Computed values

Cu6TaNbS8 (space group No. 115), (1 1 1) surface
functional: DFT (r2SCAN)
γ_surf: 0.65 J m⁻²

ScPd (space group No. 225)
functional: DFT (r2SCAN)
bulk modulus K: 96 GPa

wolframite-type NiMoO4
functional: r²SCAN+U with independent particles and r²SCAN+U's gap, at 589 nm
double refraction at 589 nm (if that is longer than the direct-gap wavelength): 0.304
n at 589 nm (for ħω < direct Eg): 2.87

HgGa4P4Se (space group R3m)
functional: DD-r²SCANH with spin-orbit coupling
calculated Eg: 1.60 eV

BiTe (space group P-3m1)
functional: r²SCAN+D4
mass density: 7.91 g/cm3
energy relative to the most stable decomposition products: 3 meV/atom
Fermi-level density of states: 0.02 per eV per atom
lab value: density = 8.16 g/cm³ (tsumoite, natural mineral, directly measured)

AgCd2AlTe4 (space group No. 121), temperature: 300, bands: hse06, carriers: electrons, doping: 19
functional: AMSET (r²SCAN's bands fitted to HSE06's, without spin-orbit coupling)
AMSET-predicted Seebeck coefficient α at room temperature for 10¹⁹ cm⁻³ electron doping: -92 μV/K
peak n-type thermoelectric power factor S²σ at room temperature from AMSET: 6.9 μW/(cm K²)
AMSET power factor at room temperature and optimal electron doping along the most favourable axis: 6.9 μW/(cm K²)
ratio of the maximum n-type power factor along the best axis to the worst-axis power factor at the same carrier concentration (AMSET, 300 K): 1.0
peak n-type ZT at room temperature with an assumed lattice thermal conductivity: 0.17

CaAgPO4 (space group No. 63)
functional: DFT (r2SCAN)
mass density: 4.49 g/cm3
energy relative to the most stable decomposition products: 21 meV/atom
cohesive energy of the solid: 5.21 eV per atom

benitoite-type BaZrSi3O9
functional: DFT (r2SCAN)
Debye sound velocity: 4.10 km/s
highest acoustic velocity v_max over all propagation directions: 7.05 km/s
lowest elastic wave velocity along any direction: 3.63 km/s
acoustic impedance Z (polycrystal): 25.9 MRayl
κ_min (Cahill, 300 K): 1.11 W/(m·K)

MgSn(BO3)2 (space group R-3)
functional: Boltzmann equation in r²SCAN
proportion of κL due to wave-like phonon tunnelling at room temperature (Boltzmann equation, r2SCAN): 1.57 %
ratio of largest to smallest principal lattice thermal conductivity at room temperature from the phonon Boltzmann equation at the r²SCAN level: 1.45
lattice thermal conductivity along the least conductive direction at room temperature (r2SCAN): 12.2 W/(m·K)
mean ratio of phonon line width to phonon frequency at room temperature (DFT-BTE, r2SCAN): 0.78 %
lattice thermal conductivity (κxx + κyy + κzz)/3 at room temperature (r2SCAN, BTE): 15.87 W/(m·K)

LaCu3Cr4O12 (space group Im-3)
functional: r²SCAN+U
volume: 9.8 Å^3/atom

CaTi3N4 (space group R-3m)
functional: DFT (r2SCAN)
volume: 10.4 Å^3/atom

BaZnO2 (space group No. 152)
functional: HSEsol
calculated smallest valence-to-conduction band separation at the same k-point: 4.02 eV
calculated band gap with SOC: 4.00 eV
mass density: 5.98 g/cm3
energy relative to the most stable decomposition products: -12 meV/atom